First-principles data

According to CCSD(T)//ωB97X-D3(BJ), the gas-phase dissociative ionization e⁻ + GaH3(SMe2) → GaH3⁺ (as loosely held pieces) + Me2S + 2 e⁻ (remark: not checked against measurements) has a thermodynamic energy threshold E_thr at 0 K of 11.02 eV.

According to CCSD(T)//ωB97X-D3(BJ), the gas-phase dissociative electron attachment e⁻ + MoO2Cl(OEt) → MoO2(OEt) + Cl⁻ (remark: not checked against measurements; some of this molecule's thresholds have a large triples correction) has a thermodynamic energy threshold E_thr at 0 K of 0.76 eV.

According to PBE0-D3(BJ)//ωB97X-D3(BJ), the gas-phase ion-pair formation e⁻ + SiMe2(OMe)2 → SiMe(OMe)2⁺ + CH3⁻ + e⁻ (remark: not checked against measurements) has a thermodynamic energy threshold E_thr at 0 K of 10.00 eV.

At the B2GP-PLYP-D3(BJ)//ωB97X-D3(BJ) level, the gas-phase dissociative ionization e⁻ + SiCl2(C2H4) → SiCl(C2H4) + Cl⁺ + 2 e⁻ (remark: not checked against measurements) shows a thermodynamic energy threshold E_thr at 0 K of 17.40 eV.